## the reaction SiH3N(CH3)2* → N(CH3)2* + SiH3* on Ni/Si-terminated NiSi(111) precovered with 2.6 PF3 per nm², 1.16 nm² cell
rev-vdW-DF2 results
remark: the saddle has no imaginary mode on a rigid slab; the layer rearranges into a higher form than its reference, and a lower one may exist
N-Si bond length in the transition state (breaking bond): 2.83 Å
net QTAIM charge on the adsorbate in the transition state: -0.69 e
ZPE correction to Ea,fwd: -0.05 eV

## V_O+H complex in a-InYO with In:Y = 5:1, average over sites
r²SCAN results
remark: a learned potential made the glass; not checked against measurements; the RPA puts such levels lower in energy; some of its traps are shallow in r2SCAN, and may ionise in a larger cell
(-/+) CTL below the CBM: -0.86 eV
energy separation EC − ET for the +1/-1 transition, each charge state having made any downhill hop: -0.90 eV

## cubic Y2O3 (Ia-3), Ge on Y's site next to Si on Y's site, in its lowest form at each charge
HSE results
remark: not checked against measurements
algebraically smallest eigenvalue of Pij, the elastic dipole tensor, in the +2 charge state with EF at the valence-band edge (positive if the crystal expands): -27.6 eV
middle eigenvalue of the elastic dipole tensor, charge state +2, EF at the valence band maximum (positive for lattice expansion): -21.9 eV
largest principal value of the elastic dipole tensor in charge state +2 with the Fermi level at the VBM (positive for lattice expansion): -13.0 eV

## niobium arsenide (NbAs) (I41md, No. 109), self-supporting film (orientation (112), thickness 0.68 nm), [1-10] transport at 300 K, asymmetrically terminated film of 6 atomic planes, Nb-terminated top side decorated with ordered H adatoms at an areal density of 3.2 nm⁻²
RPBE on rescaled r2SCAN geometries results
remark: not checked against measurements; functionals differ widely on its moments; very sensitive to the Fermi level
ballistic-limit G/W: 0.976 G₀/nm
ballistic conductance per unit area: 0.110 ×10¹⁵ S/m²
bulk-normalized ballistic conductance per area: 1.83
σ/σ_bulk in the constant relaxation time approximation with τ = τ_bulk: 0.465
majority-spin ballistic conductance fraction G_maj/(G_maj + G_min): 55 %
ballistic conductance normalized to the clean-film value in the same crystallographic direction: 1.16

## the reaction SiH3Cl* → SiH3* + Cl* on Ni-terminated δ-Ni2Si(100) (axes b < a < c) precovered with 5.7 Cl per nm², 1.05 nm² cell
r2SCAN+rVV10//rev-vdW-DF2 results
remark: the same calculation in rev-vdW-DF2 missed its lab check on clean surfaces' barriers; the layer rearranges into a higher form than its reference, and a lower one may exist; the barrier may be too high, as the path starts above the reactants' lowest state
ETS − EIS, with the adsorbed reactant as initial state: 0.43 eV

## unsupported 6-cation-layer (100) slab cleaved from ferroelectric o-ZrO2 (Pca21), polarization along c, NH substituted for O on both surfaces, 2 per surface per 26 Å² cell
HSE06 on r2SCAN+rVV10 geometries results
remark: not checked against measurements; the bare film is only metastable
energy of reaction of the bare film with NH3 to release H2O, per O replaced by NH (exothermic if negative): 1.042 eV

## Sb on Ru's site in amorphous Ru72B28, mean over sites
RPBE on r2SCAN geometries results
remark: not checked against measurements; a learned potential made the glass; only 1 site gave a value; sites were chosen for an easy hop of the host's atom
jump barrier into an adjacent ruthenium vacancy: 0.61 eV

## gas-phase reaction WH2Cp2 → WH2Cp + Cp
a collision-limit estimate on ωB97M(2)//PBE0-D3(BJ) with Lindemann falloff results
remark: not checked against measurements; far from the other functionals; a ground state's spin is unsure; the products need a change of spin
log10 of an upper bound on the rate constant in s⁻¹ at 300 °C, in 100 Pa of N2: -29.5

## BaZrO3 perovskite (1 W_Zr + 1 Ba vacancy per 8 f.u.), zero-stress geometry in R3m, lowest-energy atomic arrangement found, axes chosen so that apc ≤ bpc ≤ cpc
GGA-PBEsol results
remark: not checked against measurements
lattice constant a: 4.149 Å
lattice parameter b: 4.149 Å
unit-cell dimension c: 4.149 Å
formula unit volume Vfu: 71.40 Å3
mean bridging-anion bond angle between neighbouring octahedra: 173.5 °
largest absolute difference between a cell angle and 90°: 0.1 °

## Ni2Al3 (P-3m1), dissolved K, rich limits set by the pure elements or spontaneous vacancies, ignoring other compounds
PBEsol on r2SCAN geometries results
remark: the same calculation in r2SCAN missed its lab check; this route is in doubt
activation energy for Ni-vacancy-mediated diffusion at equilibrium under Ni-rich conditions, referenced to the most stable site: 4.92 eV
activation energy for Al-vacancy-mediated diffusion at equilibrium under Ni-rich conditions, referenced to the most stable site: 2.07 eV
activation energy for Ni-vacancy-mediated diffusion at equilibrium under Al-rich conditions, referenced to the most stable site: 1.05 eV
activation energy for Al-vacancy-mediated diffusion at equilibrium under Al-rich conditions, referenced to the most stable site: 3.38 eV

## ZrO2, tetragonal, S.G. P42/nmc, cation sites 6.25% Ba and 12.5% Nb, stress-free, Zr26Nb4Ba2O64 SQS supercell, one configuration
r2SCAN+rVV10 results
remark: this method missed its lab check; the tetragonal cell is distorted, and is tetragonal only on average; the cell is held, and may deform if free
mean static dielectric constant at fixed strain: 36.8
lowest principal static κ at fixed strain: 20.1
middle principal static relative permittivity at fixed strain: 40.0
greatest principal value of the static relative permittivity tensor at zero strain change: 50.3

## Si2N2O (Cmc21), B on Si's site next to O on N's site, charge -1, spin 1/2, about C1 symmetry, nucleus: O with 2 Si at 1.62 to 1.63 Å, part of the defect, 2.8 Å from the atom with the most spin
r2SCAN on HSE06 geometries results
remark: this charge is never the stable one
oxygen-17 quadrupole coupling constant (QCC): -5.01 MHz
∫(ρ↑ − ρ↓) dV over the atom's Voronoi cell: 0.002 electrons